transition-state theory on HSE06-D3(BJ)//r2SCAN+rVV10 gives the reaction EtOH → OEt* + H* (by O-H scission, opening one of the surface's Si-O bonds; EtOH = ethanol) on amorphous SiO2 with 4.1 OH per nm² (1.45 nm² cell, gas at 10 Pa) (remark: r2SCAN+rVV10 missed its lab check on sticking probabilities; a lower path may exist; one patch of a glass that a learned potential made; the slab has a lower form; with estimated vibrations) a decadic logarithm of the rate coefficient in s⁻¹ for reaction out of the adsorbed state at 250 °C of -0.2.
transition-state theory on rev-vdW-DF2//r2SCAN+rVV10 predicts that the reaction AlMe3 → AlMe2* + Me* (AlMe3 = trimethylaluminium) at a full inhibitor layer of acetic acid (bound by AcOH → C2H3O2* + ½ H2; 7.6 per nm²) on clean Ru(0001) surface (A = 1.57 nm², P = 10 Pa) (remark: not checked against measurements; from a constrained structure, not a true saddle; the inhibitors move aside, over an unknown barrier; with estimated vibrations) has a decadic logarithm of the rate coefficient in s⁻¹ for reaction out of the adsorbed state at 250 °C of -20.5.
transition-state theory on optB88-vdW//r2SCAN+rVV10 predicts that the reaction O-H* + Ru(chd)(CO)3 → O-Ru(CO)3(chd·H)* (Ru(chd)(CO)3 = tricarbonyl(1,3-cyclohexadiene)ruthenium) on amorphous Al2O3 with 7.2 OH per nm² (1.11 nm² cell, gas at 10 Pa) (remark: r2SCAN+rVV10 missed its lab check on sticking probabilities; a lower path may exist; one patch of a glass that a learned potential made; the slab has a lower form; with estimated vibrations) has a decadic logarithm of the rate coefficient in s⁻¹ for reaction out of the adsorbed state at 250 °C of -4.4.
transition-state theory on rev-vdW-DF2//r2SCAN+rVV10 gives the reaction [C5H7O2]* + WF6 → F* + [C5H7O2]WF5 at a full inhibitor layer of acetylacetone (enol) (bound by Hacac + NH2* → C5H7O2* + NH3; 3.4 per nm²), less one molecule per cell, on a-Si3N4 slab terminated by NH2 (4.3 nm⁻²) and NH (4.3 nm⁻²) (A = 1.16 nm², P = 10 Pa) (remark: not checked against measurements; from a constrained structure, not a true saddle; its edge-sharing tetrahedra may be unusually reactive; one patch of a glass that a learned potential made; the slab has a lower form; with estimated vibrations) a decadic logarithm of the rate coefficient in s⁻¹ for reaction out of the adsorbed state at 400 °C of -6.6.
transition-state theory on ωB97M-V//r2SCAN+rVV10 predicts that the reaction Ru(dmpd)2 → Ru(dmpd)* + dmpd* (Ru(dmpd)2 = bis(2,4-dimethylpentadienyl)ruthenium) on a-HfO2 with an OH site density of 6.7 sites/nm² (A = 1.19 nm², P = 10 Pa) (remark: r2SCAN+rVV10 missed its lab check on sticking probabilities; a lower path may exist; crowded by its periodic images; one patch of a glass that a learned potential made; other bonds change too; the saddle may be that of another motion; with estimated vibrations) has a decadic logarithm of the rate coefficient in s⁻¹ for reaction out of the adsorbed state at 250 °C of -17.1.